{"formula": "rock-salt PbTe", "case": "neutral antisite lead on the tellurium sublattice (Pb_Te), 32-atom host supercell", "xc": "r²SCAN+rVV10", "theoretical largest eigenvalue gap in the neighborhood of the Fermi level [eV]": 0.300, "theoretical HOMO-LUMO gap [eV]": 0.000, "experiment": "undoped PbTe (NaCl type, Fm-3m): band gap 0.29 eV (at L)"}
{"formula": "GaAl2PAs2", "sg": "P3m1", "case": "neutral Al-on-P antisite, 24-atom cell, from the pure elements", "xc": "DFT (LDA)", "remark": "doubtful: it includes the strain energy of another functional's geometry", "defect formation enthalpy ΔHf [eV]": 3.3}
{"formula": "Ga₁₃C₂", "case": "(0001)-oriented film, ~12 Å thick, outermost Ga replaced by Sn", "xc": "PBE+D3(BJ)", "DOS within ~0.2 eV of EF [states/eV per atom]": 0.478}
{"formula": "ordered In₀.₂₅Ga₀.₇₅Se₀.₇₅S₀.₂₅", "sg": "P3m1", "case": "neutral vacant gallium site (Va_Ga) (next to 1 Ga and 3 Se), 32-atom host supercell, chemical potentials taken from the elemental phases", "xc": "PBEsol+D3", "remark": "doubtful: it includes the strain energy of another functional's geometry", "defect formation enthalpy ΔHf [eV]": 2.4}